* Al12RuY4 in Im-3m, cubic: DFT-r2SCAN Drude plasma frequency 3.51 eV, root-mean-square Fermi velocity 4.48 ×10⁵ m/s, ρ0λ product 20.1 ×10⁻¹⁶ Ω m²
* Cu4NiY in P-6m2, hexagonal: DFT-r2SCAN Drude plasma frequency 4.68 eV, root-mean-square Fermi velocity 4.71 ×10⁵ m/s, ρ0λ product 11.8 ×10⁻¹⁶ Ω m², ωp,min 3.94 eV, maximum Drude plasma frequency 5.87 eV, product of resistivity and electron mean free path along the most favourable axis 8.35 ×10⁻¹⁶ Ω m²
* Ta3H2 in C2/m: DFT-r2SCAN Drude plasma frequency 5.06 eV, root-mean-square Fermi velocity 5.57 ×10⁵ m/s, ρ0λ product 12.2 ×10⁻¹⁶ Ω m², ωp,min 4.74 eV, maximum Drude plasma frequency 5.42 eV, product of resistivity and electron mean free path along the most favourable axis 10.8 ×10⁻¹⁶ Ω m²
* Sn3Sr9N2 in P-3m1, trigonal: DFT-r2SCAN Drude plasma frequency 1.88 eV, root-mean-square Fermi velocity 2.94 ×10⁵ m/s, ρ0λ product 47.0 ×10⁻¹⁶ Ω m², ωp,min 1.76 eV, maximum Drude plasma frequency 1.93 eV, product of resistivity and electron mean free path along the most favourable axis 44.0 ×10⁻¹⁶ Ω m²